Calculated properties

With r2SCAN meta-GGA, we obtain for tetragonal Mn2Si [I4/mmm] a n(Mn 3d) per atom summed over filled states of 5.9, a barycentre of the filled part of the Mn 3d band referenced to the Fermi energy of -2.96 eV, a n(Si 3p) per atom summed over filled states of 3.0 and a barycentre of the filled part of the Si 3p band referenced to the Fermi energy of -5.55 eV. Calculations on monoclinic PdCuGe [C2/m] with r2SCAN meta-GGA yield a n(Pd 4d) per atom summed over filled states of 9.3, a barycentre of the filled part of the Pd 4d band referenced to the Fermi energy of -3.39 eV, a n(Cu 3d) per atom summed over filled states of 9.7, a barycentre of the filled part of the Cu 3d band referenced to the Fermi energy of -3.37 eV, a n(Ge 4s) per atom summed over filled states of 1.5 and a barycentre of the filled part of the Ge 4s band referenced to the Fermi energy of -8.84 eV. Calculations on monoclinic Ba2CuCr2F14 [C2/c] with r2SCAN+U yield a n(F 2p) per atom summed over filled states of 5.6 and an occupied F 2p band centre relative to the VBM of -2.93 eV. With r2SCAN+rVV10, we obtain for monoclinic C12H14Br2CdN2 [P21/c] a n(C 2p) per atom summed over filled states of 2.9, an occupied C 2p band centre relative to the VBM of -4.85 eV, a n(Br 4p) per atom summed over filled states of 5.7 and an occupied Br 4p band centre relative to the VBM of -1.11 eV. Calculations on tetragonal Nb5Cu4Ge4 [I4/m] with r2SCAN meta-GGA yield a n(Nb 4d) per atom summed over filled states of 4.3, a barycentre of the filled part of the Nb 4d band referenced to the Fermi energy of -2.34 eV, a n(Cu 3d) per atom summed over filled states of 9.7, a barycentre of the filled part of the Cu 3d band referenced to the Fermi energy of -3.57 eV, a n(Ge 4s) per atom summed over filled states of 1.3 and a barycentre of the filled part of the Ge 4s band referenced to the Fermi energy of -9.81 eV. Calculations on tetragonal La4ScGa5 [P4/mmm] with r2SCAN meta-GGA yield a n(Ga 4s) per atom summed over filled states of 1.2, a barycentre of the filled part of the Ga 4s band referenced to the Fermi energy of -5.95 eV, a n(Ga 4p) per atom summed over filled states of 2.0 and a barycentre of the filled part of the Ga 4p band referenced to the Fermi energy of -1.62 eV. With r2SCAN meta-GGA, we obtain for tetragonal SrPbBi2TiNb2O12 [I4mm] a n(Bi 6p) per atom summed over filled states of 1.3, an occupied Bi 6p band centre relative to the VBM of -4.24 eV, a n(Ti 3d) per atom summed over filled states of 2.0, an occupied Ti 3d band centre relative to the VBM of -3.37 eV, a n(Nb 4d) per atom summed over filled states of 2.5 and an occupied Nb 4d band centre relative to the VBM of -4.29 eV. Calculations on hexagonal La2Pd2SiAs [P-6m2] with r2SCAN meta-GGA yield a n(Si 3p) per atom summed over filled states of 3.1, a barycentre of the filled part of the Si 3p band referenced to the Fermi energy of -1.94 eV, a n(As 4s) per atom summed over filled states of 1.5, a barycentre of the filled part of the As 4s band referenced to the Fermi energy of -11.04 eV, a n(As 4p) per atom summed over filled states of 3.8 and a barycentre of the filled part of the As 4p band referenced to the Fermi energy of -2.91 eV. Calculations on tetragonal MoCrRh6 [P4/mmm] with r2SCAN meta-GGA yield a n(Mo 4d) per atom summed over filled states of 5.0, a barycentre of the filled part of the Mo 4d band referenced to the Fermi energy of -3.29 eV, a n(Cr 3d) per atom summed over filled states of 4.9, a barycentre of the filled part of the Cr 3d band referenced to the Fermi energy of -2.15 eV, a n(Rh 4d) per atom summed over filled states of 8.2 and a barycentre of the filled part of the Rh 4d band referenced to the Fermi energy of -3.13 eV. With r2SCAN+rVV10, we obtain for orthorhombic Na2SnGeSe4 [Pmn21] a n(Sn 5s) per atom summed over filled states of 1.8, an occupied Sn 5s band centre relative to the VBM of -5.57 eV, a n(Sn 5p) per atom summed over filled states of 1.9, a n(Ge 4s) per atom summed over filled states of 1.3, an occupied Ge 4s band centre relative to the VBM of -9.47 eV and a n(Ge 4p) per atom summed over filled states of 2.2. Calculations on orthorhombic Y3CSb [Cmmm] with r2SCAN meta-GGA yield a n(Y 4d) per atom summed over filled states of 2.0, a n(C 2p) per atom summed over filled states of 3.3, a barycentre of the filled part of the C 2p band referenced to the Fermi energy of -2.51 eV, a n(Sb 5s) per atom summed over filled states of 1.5, a barycentre of the filled part of the Sb 5s band referenced to the Fermi energy of -9.98 eV and a n(Sb 5p) per atom summed over filled states of 3.8. With r2SCAN+rVV10, we obtain for monoclinic CsCl5 [C2/m] a n(Cs 5p) per atom summed over filled states of 6.0, an occupied Cs 5p band centre relative to the VBM of -6.35 eV, a n(Cl 3p) per atom summed over filled states of 5.1 and an occupied Cl 3p band centre relative to the VBM of -2.04 eV. With r2SCAN meta-GGA, we obtain for orthorhombic CaIr2Ge4 [Pnma] a n(Ir 5d) per atom summed over filled states of 8.1, a barycentre of the filled part of the Ir 5d band referenced to the Fermi energy of -3.18 eV, a n(Ge 4s) per atom summed over filled states of 1.5, a barycentre of the filled part of the Ge 4s band referenced to the Fermi energy of -8.83 eV, a n(Ge 4p) per atom summed over filled states of 2.8 and a barycentre of the filled part of the Ge 4p band referenced to the Fermi energy of -3.73 eV. Calculations on cubic Sc6Al2ON [Fm-3m] with r2SCAN meta-GGA yield a n(Sc 3d) per atom summed over filled states of 1.8, a barycentre of the filled part of the Sc 3d band referenced to the Fermi energy of -2.19 eV, a n(Al 3p) per atom summed over filled states of 2.8, a barycentre of the filled part of the Al 3p band referenced to the Fermi energy of -2.13 eV, a n(O 2p) per atom summed over filled states of 5.0 and a barycentre of the filled part of the O 2p band referenced to the Fermi energy of -7.07 eV. Calculations on hexagonal FrCrF4 [P-62m] with r2SCAN+U yield a n(Cr 3d) per atom summed over filled states of 3.9, an occupied Cr 3d band centre relative to the VBM of -2.15 eV, a n(F 2p) per atom summed over filled states of 5.7 and an occupied F 2p band centre relative to the VBM of -3.54 eV. Calculations on orthorhombic YMn6Ge6 [Immm] with r2SCAN meta-GGA yield a n(Ge 4p) per atom summed over filled states of 2.9 and a barycentre of the filled part of the Ge 4p band referenced to the Fermi energy of -3.59 eV. With r2SCAN+rVV10, we obtain for RbGdTeS [R3m] a n(Rb 4p) per atom summed over filled states of 6.0, an occupied Rb 4p band centre relative to the VBM of -11.19 eV, a n(Gd 5d) per atom summed over filled states of 1.8, a n(Gd 4f) per atom summed over filled states of 7.1, an occupied Gd 4f band centre relative to the VBM of -4.94 eV and a n(Te 5s) per atom summed over filled states of 1.7. Calculations on trigonal CsRb2I3 [P-3m1] with r2SCAN+rVV10 yield a n(Cs 5p) per atom summed over filled states of 6.0, an occupied Cs 5p band centre relative to the VBM of -6.89 eV, a n(Rb 4p) per atom summed over filled states of 6.0, an occupied Rb 4p band centre relative to the VBM of -9.37 eV, a n(I 5p) per atom summed over filled states of 5.8 and an occupied I 5p band centre relative to the VBM of -0.41 eV. Calculations on monoclinic Y2CoSn3 [Cm] with r2SCAN meta-GGA yield a n(Sn 5p) per atom summed over filled states of 2.8 and a barycentre of the filled part of the Sn 5p band referenced to the Fermi energy of -2.88 eV. With r2SCAN meta-GGA, we obtain for monoclinic Au2BiP2 [C2/m] a n(P 3p) per atom summed over filled states of 3.6 and an occupied P 3p band centre relative to the VBM of -4.09 eV. With r2SCAN meta-GGA, we obtain for tetragonal Ca2ThSi8O20 [I422] a n(Th 6d) per atom summed over filled states of 1.3, an occupied Th 6d band centre relative to the VBM of -2.94 eV, a n(Th 5f) per atom summed over filled states of 0.6, an occupied Th 5f band centre relative to the VBM of -1.70 eV, a n(Si 3p) per atom summed over filled states of 0.9 and an occupied Si 3p band centre relative to the VBM of -4.63 eV. With r2SCAN+rVV10, we obtain for orthorhombic Ag3SF6 [Cmc21] a n(Ag 4d) per atom summed over filled states of 9.9, a barycentre of the filled part of the Ag 4d band referenced to the Fermi energy of -3.69 eV, a n(S 3p) per atom summed over filled states of 1.8, a barycentre of the filled part of the S 3p band referenced to the Fermi energy of -9.23 eV, a n(F 2p) per atom summed over filled states of 5.4 and a barycentre of the filled part of the F 2p band referenced to the Fermi energy of -6.06 eV. Calculations on monoclinic Nb2VSe4 [C2/m] with r2SCAN meta-GGA yield a n(Nb 4d) per atom summed over filled states of 4.2, a barycentre of the filled part of the Nb 4d band referenced to the Fermi energy of -2.77 eV, a n(V 3d) per atom summed over filled states of 3.8, a barycentre of the filled part of the V 3d band referenced to the Fermi energy of -1.88 eV, a n(Se 4p) per atom summed over filled states of 4.5 and a barycentre of the filled part of the Se 4p band referenced to the Fermi energy of -3.94 eV. With r2SCAN+U, we obtain for monoclinic Na3NiIn2O6 [C2/m] a n(O 2p) per atom summed over filled states of 5.0 and an occupied O 2p band centre relative to the VBM of -2.27 eV. With r2SCAN+rVV10, we obtain for trigonal Y3Sb2Se [P-3m1] a n(Y 4d) per atom summed over filled states of 2.0, a barycentre of the filled part of the Y 4d band referenced to the Fermi energy of -3.33 eV, a n(Sb 5s) per atom summed over filled states of 1.5, a barycentre of the filled part of the Sb 5s band referenced to the Fermi energy of -9.74 eV, a n(Sb 5p) per atom summed over filled states of 3.9 and a barycentre of the filled part of the Sb 5p band referenced to the Fermi energy of -2.85 eV. With r2SCAN meta-GGA, we obtain for tetragonal Co3AuAl4 [P4/mmm] a n(Co 3d) per atom summed over filled states of 8.0, a barycentre of the filled part of the Co 3d band referenced to the Fermi energy of -2.04 eV, a n(Au 5d) per atom summed over filled states of 9.5, a barycentre of the filled part of the Au 5d band referenced to the Fermi energy of -6.60 eV, a n(Al 3p) per atom summed over filled states of 2.4 and a barycentre of the filled part of the Al 3p band referenced to the Fermi energy of -4.53 eV. With r2SCAN meta-GGA, we obtain for rhombohedral La3ScAl8 [R3m] a n(Al 3p) per atom summed over filled states of 2.1 and a barycentre of the filled part of the Al 3p band referenced to the Fermi energy of -2.95 eV. Calculations on triclinic C13H12F3N5 [P-1] with r2SCAN+rVV10 yield a n(C 2p) per atom summed over filled states of 2.7, an occupied C 2p band centre relative to the VBM of -5.38 eV, a n(H 1s) per atom summed over filled states of 0.7, an occupied H 1s band centre relative to the VBM of -5.58 eV, a n(N 2p) per atom summed over filled states of 3.3 and an occupied N 2p band centre relative to the VBM of -4.81 eV. Calculations on tetragonal ZrCoGa2 [I4mm] with r2SCAN meta-GGA yield a n(Ga 4p) per atom summed over filled states of 2.3 and a barycentre of the filled part of the Ga 4p band referenced to the Fermi energy of -3.40 eV. With r2SCAN+U+rVV10, we obtain for triclinic WTeCl9 [P-1] a n(W 5d) per atom summed over filled states of 4.1, a n(Te 5s) per atom summed over filled states of 1.4, an occupied Te 5s band centre relative to the VBM of -9.83 eV, a n(Te 5p) per atom summed over filled states of 2.6, a n(Cl 3p) per atom summed over filled states of 5.3 and an occupied Cl 3p band centre relative to the VBM of -2.80 eV. Calculations on monoclinic LiCuRhF6 [C2/c] with r2SCAN+U yield a n(Cu 3d) per atom summed over filled states of 9.1, an occupied Cu 3d band centre relative to the VBM of -4.02 eV, a n(Rh 4d) per atom summed over filled states of 7.1, an occupied Rh 4d band centre relative to the VBM of -1.84 eV, a n(F 2p) per atom summed over filled states of 5.6 and an occupied F 2p band centre relative to the VBM of -4.39 eV. Calculations on monoclinic CrGe2F6 [C2/c] with r2SCAN+U+rVV10 yield a n(F 2p) per atom summed over filled states of 5.6 and an occupied F 2p band centre relative to the VBM of -5.32 eV.